With r2SCAN with semicore states, we obtain for a Ga atom (bonded to 6 O at 1.92 to 2.07 Å) in amorphous multicomponent oxide with In, Ga and Zn cations in a mole ratio of 1:4:1 (pristine structure from quench run 1) (remark: such values missed their lab check; a learned potential made the glass) a C_Q(⁷¹Ga) of -9.4 MHz.
With LAK on r2SCAN geometries, we obtain for a Ga atom (with a share of the trapped electrons; neighbours O at 1.88, 1.90 and 1.98 Å; nearest metal Zn at 2.33 Å; 4.4 Å from the defect) at interstitial H (charge -1; as a hydroxyl; nearest metals Zn at 2.3 Å, Ga at 2.3 Å, Ga at 2.5 Å, Ga at 3.2 Å and Zn at 3.3 Å) in amorphous Ga-Zn oxide (Ga:Zn = 1:1) (remark: such values missed their lab check; a learned potential made the glass; it may ionize in a larger cell; metals trap two of the electrons, and in HSE06 such forms are almost never as stable as charge +1; includes a lasting rearrangement of the glass) a C_Q(⁷¹Ga) of -22.3 MHz and an asymmetry ηQ of the quadrupole coupling tensor of 0.19.
With HSE06 on r2SCAN geometries, we obtain for a Ga atom (bonded to 5 O at 1.88 to 2.06 Å) in non-crystalline In-Ga oxide of metal composition In:Ga = 1:5 (pristine structure from quench run 1) (remark: such values missed their lab check; a learned potential made the glass) a C_Q(⁷¹Ga) of -16.1 MHz.
With HSE06 on r2SCAN geometries, we obtain for a Ga atom (bonded to 4 O; 2.93 Å from the defect) at interstitial H (charge -1; as H on metal; nearest metals Ga at 1.6 Å, Zn at 2.0 Å, Ga at 2.6 Å, Ga at 2.9 Å and Ga at 3.0 Å) in amorphous multicomponent oxide with In, Ga and Zn cations in a mole ratio of 1:3:2 (remark: such values missed their lab check; a learned potential made the glass; usually not the lowest form at this charge) a C_Q(⁷¹Ga) of 18.4 MHz.
Calculations on a Ga atom (bonded to 4 O; 3.95 Å from the defect) at interstitial H (charge +1; as a hydroxyl; nearest metals Ga at 2.6 Å, In at 2.8 Å, Ga at 2.9 Å, Zn at 3.0 Å and Zn at 3.4 Å) in low-density amorphous structure of InGaZnO4 at 4.75 grams per cubic centimetre with HSE06 on r2SCAN geometries (remark: such values missed their lab check; a learned potential made the glass) yield a C_Q(⁷¹Ga) of -18.9 MHz.
With LAK on r2SCAN geometries, we obtain for a Ga atom (bonded to 4 O at 1.82 to 1.92 Å) in non-crystalline Ga2O3 (pristine structure from quench run 4) (remark: such values missed their lab check; a learned potential made the glass; the sign means little, as η is near 1) a C_Q(⁷¹Ga) of -20.0 MHz.
With HSE06 on r2SCAN geometries, we obtain for a Ga atom (bonded to 5 O; 3.42 Å from the defect) at an O vacancy holding two H (charge 0; as two H on metals; the missing O was bonded to 1 In and 2 Ga; nearest metals Ga at 1.8 Å, In at 2.2 Å, Ga at 2.5 Å, Ga at 2.9 Å and Ga at 3.5 Å) in non-crystalline In-Ga oxide of metal composition In:Ga = 3:1 (remark: such values missed their lab check; a learned potential made the glass) a C_Q(⁷¹Ga) of -12.6 MHz.
With LAK on r2SCAN geometries, we obtain for a Ga atom (bonded to 4 O; 2.87 Å from the defect) at interstitial H (charge -1; as H on metal; nearest metals Ga at 1.6 Å, Zn at 1.8 Å, Zn at 2.8 Å, Ga at 2.9 Å and Ga at 2.9 Å) in non-crystalline Ga-Zn oxide of metal composition Ga:Zn = 1:2 (remark: such values missed their lab check; a learned potential made the glass; usually not the lowest form at this charge) a C_Q(⁷¹Ga) of 19.6 MHz.